Simulation summary

* OH-terminated amorphous HfO2 (6.7 OH nm⁻²), H2O adsorbed on a full inhibitor layer of butanoic acid (bound by nPrCOOH + OH* → C4H7O2* + H2O; 5.0 per nm²), surface cell area 1.19 nm², p = 10 Pa: transition-state theory on r2SCAN+rVV10 (remark: this method missed its lab check on layers' densities and losses; one patch of a glass that a learned potential made) log10(equilibrium coverage) of the molecularly adsorbed species at 250 °C, as a fraction of sites and with reactions neglected -4.4
* wurtzite CoO(0001) with 5.7 bridging OH per nm² (a model of cobalt's native oxide), carrying the product of MoO2Cl2 → MoO2Cl* + Cl*, H2 adsorbed, surface cell area 1.40 nm², p = 10 Pa: transition-state theory on HSE06-D3(BJ)//r2SCAN+rVV10 (remark: not checked against measurements) log10(equilibrium coverage) of the molecularly adsorbed species at 250 °C, as a fraction of sites and with reactions neglected -9.8
* clean (110) facet of Mo, tricarbonyl(trimethylenemethane)ruthenium adsorbed on a full inhibitor layer of ethanol (bound by EtOH → C2H5O* + ½ H2; 5.9 per nm²), less one molecule per cell,, surface cell area 1.54 nm², p = 10 Pa: transition-state theory on r2SCAN+rVV10 (remark: not checked against measurements; it binds more strongly between the inhibitors; the reference layer relaxed to a lower form; with estimated vibrations) log10(equilibrium coverage) of the molecularly adsorbed species at 250 °C, as a fraction of sites and with reactions neglected -10.1
* bare W(110), tetrakis(dimethylamido)hafnium adsorbed on a full inhibitor layer of benzoic acid (bound by PhCOOH → C7H5O2* + ½ H2; 2.0 per nm²), less one molecule per cell,, 1.48 nm² cell, gas at 10 Pa: transition-state theory on rev-vdW-DF2//r2SCAN+rVV10 (remark: not checked against measurements; with estimated vibrations) log10(equilibrium coverage) of the molecularly adsorbed species at 250 °C, as a fraction of sites and with reactions neglected -2.8
* disordered RuO2 on Ru(0001) with an OH density of 3.8 nm⁻² (ruthenium native-oxide model), tetrakis(dimethylamido)hafnium adsorbed on a full inhibitor layer of 3-hexyne (bound by hexyne → C6H10*; 0.6 per nm²), surface cell area 1.57 nm², p = 10 Pa: transition-state theory on rev-vdW-DF2//r2SCAN+rVV10 (remark: not checked against measurements; its electronic state is in doubt; one patch of a glass that a learned potential made; with estimated vibrations) log10(equilibrium coverage) of the molecularly adsorbed species at 250 °C, as a fraction of sites and with reactions neglected 0.0
* β-Si3N4(0001) with 6.0 OH and 6.0 NH per nm², carrying the product of O-H* + Mo(PhEt)2 → O-Mo(PhEt)(PhEt·H)*, H2 adsorbed, surface cell area 1.50 nm², p = 10 Pa: transition-state theory on optB88-vdW//r2SCAN+rVV10 (remark: not checked against measurements; the reference surface relaxed to a lower form; the slab has a lower form) log10(equilibrium coverage) of the molecularly adsorbed species at 250 °C, as a fraction of sites and with reactions neglected -7.5
* hydroxylated rutile SnO2(110) (4.7 terminal and 4.7 bridging OH per nm²), MoO2Cl2 adsorbed, surface cell area 1.29 nm², p = 10 Pa: transition-state theory on HSE06-D3(BJ)//r2SCAN+rVV10 (remark: not checked against measurements; sensitive to the slab's thickness) log10(equilibrium coverage) of the molecularly adsorbed species at 250 °C, as a fraction of sites and with reactions neglected -3.4
* GaN(0001), with OH on three in four of the top Ga atoms and H2O on the rest, RuO4 adsorbed, 1.05 nm² cell, gas at 10 Pa: transition-state theory on r2SCAN+rVV10 (remark: not checked against measurements; the polar slab has an unscreened field; the slab has a lower form) log10(equilibrium coverage) of the molecularly adsorbed species at 250 °C, as a fraction of sites and with reactions neglected -7.8
* clean (111) facet of Cu, bis(ethylcyclopentadienyl)ruthenium adsorbed on a full inhibitor layer of (dimethylamino)dimethyl(octyl)silane (bound by SiMe2(nOct)(NMe2) → SiC12H28N* + ½ H2; 1.3 per nm²), surface cell area 1.48 nm², p = 10 Pa: transition-state theory on optB88-vdW//r2SCAN+rVV10 (remark: not checked against measurements; with estimated vibrations) log10(equilibrium coverage) of the molecularly adsorbed species at 250 °C, as a fraction of sites and with reactions neglected -5.8
* Cu2O(100) with 5.6 bridging OH per nm² (a model of copper's native oxide), carrying the product of O-H* + Mo(NMe2)4 → O-Mo(NMe2)3* + HNMe2, H2 adsorbed, surface cell area 1.43 nm², p = 10 Pa: transition-state theory on optB88-vdW//r2SCAN+rVV10 (remark: not checked against measurements) log10(equilibrium coverage) of the molecularly adsorbed species at 250 °C, as a fraction of sites and with reactions neglected -8.4
* hydroxylated wurtzite ZnO(0001) (5.6 bridging OH/nm²), MoO2Cl2 adsorbed on a full inhibitor layer of butanethiol (bound by BuSH + OH* → C4H9S* + H2O; 5.5 per nm²), less one molecule per cell,, surface cell area 1.44 nm², p = 10 Pa: transition-state theory on rev-vdW-DF2//r2SCAN+rVV10 (remark: not checked against measurements; it binds more strongly between the inhibitors; rates may be too high at low temperature; the polar slab has an unscreened field; with estimated vibrations) log10(equilibrium coverage) of the molecularly adsorbed species at 400 °C, as a fraction of sites and with reactions neglected -11.0
* clean (10-10) facet of Ru, MoCl5 adsorbed, surface cell area 0.92 nm², p = 10 Pa: transition-state theory on r2SCAN+rVV10 (remark: r2SCAN+rVV10's magnetism here may be an artefact) log10(equilibrium coverage) of the molecularly adsorbed species at 250 °C, as a fraction of sites and with reactions neglected 0.0
* Si0.5Ge0.5(100) with Si-OH and Ge-H on every dimer, zigzagging between the two sides of the row, MoCl5 adsorbed on a full inhibitor layer of (dimethylamino)trimethylsilane (bound by SiMe3(NMe2) + H* → SiC3H9* + C2H7N; 3.3 per nm²), less one molecule per cell,, surface cell area 1.22 nm², p = 10 Pa: transition-state theory on HSE06-D3(BJ)//r2SCAN+rVV10 (remark: not checked against measurements; an electron may have moved between the precursor and the surface; its electronic state is in doubt; one random arrangement of the alloy; with estimated vibrations) log10(equilibrium coverage) of the molecularly adsorbed species at 400 °C, as a fraction of sites and with reactions neglected -4.9
* α-cristobalite SiO2(101) with 4.9 Q³ silanols per nm², HfCl4 adsorbed on a full inhibitor layer of (dimethylamino)trimethylsilane (bound by SiMe3(NMe2) + H* → SiC3H9* + C2H7N; 2.5 per nm²), surface cell area 1.63 nm², p = 10 Pa: transition-state theory on rev-vdW-DF2//r2SCAN+rVV10 (remark: not checked against measurements; with estimated vibrations) log10(equilibrium coverage) of the molecularly adsorbed species at 250 °C, as a fraction of sites and with reactions neglected -10.4
* TiN(111), with a full layer of F in the places of the next N, tetrakis(ethylmethylamido)hafnium adsorbed, 0.93 nm² cell, gas at 10 Pa: transition-state theory on rev-vdW-DF2//r2SCAN+rVV10 (remark: not checked against measurements; crowded by its periodic images) log10(equilibrium coverage) of the molecularly adsorbed species at 250 °C, as a fraction of sites and with reactions neglected -8.3
* clean (111) facet of Rh, tricarbonyl(trimethylenemethane)ruthenium adsorbed, surface cell area 0.99 nm², p = 10 Pa: transition-state theory on r2SCAN+rVV10 (remark: r2SCAN+rVV10's magnetism here may be an artefact) log10(equilibrium coverage) of the molecularly adsorbed species at 250 °C, as a fraction of sites and with reactions neglected 0.0